Calculated properties

r²SCAN+D4 gives K2NiF4-type dicalcium silicate (+2.4% strain along the [110] axis, no transverse cell relaxation) (remark: without LO-TO splitting) a highest phonon wavenumber at q = 0 (without LO–TO splitting) of 722 1/cm.